Compound; Space group; Functional; Remark; Result
Cu2HgSnSe4; No. 31; r²SCAN+rVV10; -; "√⟨u²⟩ per Cartesian component for Cu at 298 K 0.144 Å; √⟨u²⟩ per Cartesian component for Hg at 298 K 0.160 Å; √⟨u²⟩ per Cartesian component for Sn at 298 K 0.110 Å; √⟨u²⟩ per Cartesian component for Se at 298 K 0.118 Å"
NiAs2O6; No. 162; r²SCAN+U; -; "√⟨u²⟩ per Cartesian component for Ni at 298 K 0.066 Å; √⟨u²⟩ per Cartesian component for As at 298 K 0.053 Å; √⟨u²⟩ per Cartesian component for O at 298 K 0.065 Å"
scheelite-type sodium periodate; -; r2SCAN meta-GGA; -; "√⟨u²⟩ per Cartesian component for Na at 298 K 0.148 Å; √⟨u²⟩ per Cartesian component for I at 298 K 0.103 Å; √⟨u²⟩ per Cartesian component for O at 298 K 0.126 Å"
H; Pa-3; r²SCAN+rVV10; At 298 K the displacement of H is too large for harmonic theory to hold; √⟨u²⟩ per Cartesian component for H at 298 K 0.604 Å
CaLaGaO4; No. 62; r2SCAN meta-GGA; -; "√⟨u²⟩ per Cartesian component for Ca at 298 K 0.080 Å; √⟨u²⟩ per Cartesian component for La at 298 K 0.074 Å; √⟨u²⟩ per Cartesian component for Ga at 298 K 0.074 Å; √⟨u²⟩ per Cartesian component for O at 298 K 0.086 Å"
Mn3Fe2Si3; No. 193; r2SCAN meta-GGA; -; "√⟨u²⟩ per Cartesian component for Mn at 298 K 0.073 Å; √⟨u²⟩ per Cartesian component for Fe at 298 K 0.061 Å; √⟨u²⟩ per Cartesian component for Si at 298 K 0.067 Å"
aluminum selenide; No. 9; r2SCAN meta-GGA; -; "√⟨u²⟩ per Cartesian component for Al at 298 K 0.104 Å; √⟨u²⟩ per Cartesian component for Se at 298 K 0.109 Å"
SrRhRuO6; P312; r2SCAN meta-GGA; -; "√⟨u²⟩ per Cartesian component for Sr at 298 K 0.095 Å; √⟨u²⟩ per Cartesian component for Rh at 298 K 0.073 Å; √⟨u²⟩ per Cartesian component for Ru at 298 K 0.074 Å; √⟨u²⟩ per Cartesian component for O at 298 K 0.097 Å"
WAl4; No. 8; r2SCAN meta-GGA; -; "√⟨u²⟩ per Cartesian component for W at 298 K 0.054 Å; √⟨u²⟩ per Cartesian component for Al at 298 K 0.083 Å"
LuCuS2; No. 62; r2SCAN meta-GGA; -; "√⟨u²⟩ per Cartesian component for Lu at 298 K 0.087 Å; √⟨u²⟩ per Cartesian component for Cu at 298 K 0.129 Å; √⟨u²⟩ per Cartesian component for S at 298 K 0.089 Å"
KNaTe; No. 62; r²SCAN+rVV10; -; "√⟨u²⟩ per Cartesian component for K at 298 K 0.160 Å; √⟨u²⟩ per Cartesian component for Na at 298 K 0.154 Å; √⟨u²⟩ per Cartesian component for Te at 298 K 0.131 Å"
SrGa2SnO6; No. 148; r2SCAN meta-GGA; -; "√⟨u²⟩ per Cartesian component for Sr at 298 K 0.092 Å; √⟨u²⟩ per Cartesian component for Ga at 298 K 0.069 Å; √⟨u²⟩ per Cartesian component for Sn at 298 K 0.065 Å; √⟨u²⟩ per Cartesian component for O at 298 K 0.076 Å"